Calculated properties

YGaSe2 (Pm) / MACE-MPA-0 (machine-learned potential) / lowest optical phonon at the zone centre (negative if imaginary) 62.91 cm⁻¹
Al4BSb5 (Imm2, orthorhombic) / N12 (remark: doubtful) / electron effective mass 0.12 electron masses
Ca4AsSe2Cl (I4/mmm) / r²SCAN / calculated band gap 1.8 eV
MgB2C2 (I4/mcm, tetragonal) / GGA-PBEsol (remark: doubtful: the cell is unstable against strain in DFT) / elastic constant C11 271.1 GPa / elastic constant C12 529.7 GPa / elastic constant C13 -3.79 GPa / elastic constant C33 158.3 GPa / elastic constant C44 25.40 GPa
MgSnAs2 (magnesium tin arsenide) (Pna21, orthorhombic) / r2SCAN+D3(BJ) / formation energy -0.4 eV per atom
Cs2LiAuF6 (I4/mmm), +6.75% shear strain between [110] and [001] / GGA-PBEsol / static dielectric constant 12
Sc-Ir-Ag compound Sc2IrAg (P4/mmm, tetragonal) / GGA-PBEsol / elastic Debye temperature 299.5 K
Sn2Cd4SeTe5 (P3m1, trigonal), with the lattice vectors of Sn2Ge4SeTe5 / GGA-PBEsol / lowest optical phonon at the zone centre (negative if imaginary) 28.62 cm⁻¹